Calculated properties

Formula	Case	Functional	Remark	Interfacial Hf–Mo contact density (Hf in the film, Mo in the electrode) [per nm²]	Shortest contact distance between film Hf and electrode Mo atoms [Å]	Average Hf(film)–Mo(electrode) contact distance [Å]	Interfacial Zr–Mo contact density (Zr in the film, Mo in the electrode) [per nm²]	Shortest contact distance between film Zr and electrode Mo atoms [Å]	Average Zr(film)–Mo(electrode) contact distance [Å]
a shorted capacitor of polar (Pca21) Hf0.5Zr0.5O2 (001) between Mo(110) electrodes	8 cation planes thick, ordered alloy, bcc Mo strained to fit the film, abrupt single-domain model, polarization counted from cubic fluorite, with 1/2 O removed and 1/2 F added for each outermost cation at its top interface, polarized away from the top interface, at the interface that the polarization points away from	r2SCAN+rVV10	not checked against measurements	12.6	3.06	3.46	12.6	3.10	3.43